{"compound": "bare Cu(100)", "system": "F atom (in FN; bonded to N) of reacted NF3 (split into FN (on Cu) and 2 × F (on Cu)), coverage 0.99 per nm²", "method": "r²SCAN+rVV10", "remark": "other products may be lower", "bond length F-N [Å]": 1.46, "height above the adsorbate-free surface's top heavy atom [Å]": 2.3}
{"compound": "bare (110)-oriented tungsten surface", "system": "F atom (bonded to N; one of 3 alike) of intact adsorbed NF3, surface concentration Γ = 0.88 nm⁻²", "method": "r²SCAN+rVV10", "remark": "at best metastable, as a reacted form is lower", "bond length F-N [Å]": 1.39, "height above the adsorbate-free surface's top heavy atom [Å]": 3.0}